According to DFT-PBE, VScCl8 [P2, monoclinic] (fixed ScNbCl8 cell) has an effective mass of electrons of 3.02 mₑ.

According to DFT-PBEsol, Sn7MgO8 [R3m, rhombohedral] (remark: doubtful: the gap is so narrow that the bands may be inverted) has an effective mass of electrons of 0.55 mₑ.

According to PBE+D3(BJ), Ba2PbSnCl8 [P4mm] has an effective mass of electrons of 0.60 mₑ.

At the PBE+D3(BJ) level, ordered In0.125Ga0.875Se [P3m1, trigonal] (shear strain of +1.2% between the [1-100] and [0001] directions) shows an effective mass of electrons of 0.10 mₑ.

At the DFT-PBEsol level, a 2D slab of ordered Sb2Se1.5Te1.5 (both in-plane lattice constants changed by +4.5%) (remark: doubtful: the gap is so narrow that the bands may be inverted) shows an effective mass of electrons of 0.09 mₑ.

At the DFT-PBE level, GaAl2As2P [Cm] (+3.6% uniaxial strain along [100]) (remark: doubtful) shows an effective mass of electrons of 0.36 mₑ.

At the SCAN level, cubic AlLaO3 ([110] axis strained uniaxially by -2%) shows an effective mass of electrons of 0.53 mₑ.

At the DFT-r2SCAN level, Ti2HfSr3O9 [P4/mmm, tetragonal] (at 2.5 GPa) shows an effective mass of electrons of 0.66 mₑ.

At the DFT (LDA) level, In2Sc2YN5 [Imm2, orthorhombic] shows an effective mass of electrons of 0.26 mₑ.

At the DFT-r2SCAN level, ZnCaCd2Mg2Se6 [Cm, monoclinic] shows an effective mass of electrons of 0.18 mₑ.

At the DFT-PBEsol level, Ga4AlN5 [R-3m] shows an effective mass of electrons of 0.26 mₑ.

According to DFT (LDA), W3MoS6Se2 [P3m1] (+3% uniaxial strain along [11-20]) has an effective mass of electrons of 0.62 mₑ.

According to LDA+SOC, MgSnS2 [I4mm, tetragonal] (remark: doubtful) has an effective mass of electrons of 0.22 mₑ.

According to DFT-PBE, ZrAl2SrO6 [P4/mmm, tetragonal] (at 6 GPa) has an effective mass of electrons of 0.61 mₑ.

According to DFT (LDA), InP [R-3m, rhombohedral] (at 12 GPa) (remark: doubtful: the gap is so narrow that the bands may be inverted) has an effective mass of electrons of 0.22 mₑ. Experimentally, InP (F-43m) at ambient pressure has an electron mass of 0.08 m_e (300 K).

At the DFT-r2SCAN level, CsGeI2Br [Pmmm, orthorhombic] ((001) biaxial strain, ε = +1%) shows an effective mass of electrons of 0.21 mₑ.